Computed values

Within ωB97X-D3(BJ), gaseous CaMe (name: methylcalcium) is found to have a d(Ca–C) of 2.355 Å.